ordered Na<sub>0.5</sub>Li<sub>0.5</sub>AgTe in #164 by PBE => directionally averaged hole effective mass (harmonic mean) 0.186 m_e
InBSCl<sub>4</sub> in #216 by PBE => cell volume per atom 27 Å^3/atom
MgZrRuZn in F-43m by PBE => density of states within about 0.2 eV of the Fermi energy 0.663 states/eV per atom, Fermi velocity averaged over the Fermi surface 4.183 10⁵ m/s
TiHfSr<sub>3</sub>O<sub>7</sub> in #107, +1.2% (001) biaxial strain by r2SCAN => lattice parameter along the a axis 4.066 Å, length of lattice vector c 20.43 Å, crystal density 5.910 g cm⁻³, mean nearest-neighbor separation 2.138 Å, distance from strontium to the closest atom in its first coordination shell 2.432 Å, longest Sr bond length in the first coordination shell 2.910 Å